Calculated properties

A (11-20) slab of niobium phosphide (NbP) in No. 187 (film thickness 6.6 Å) was studied in DFT-LDA, where its work function φ equals 4.4 eV.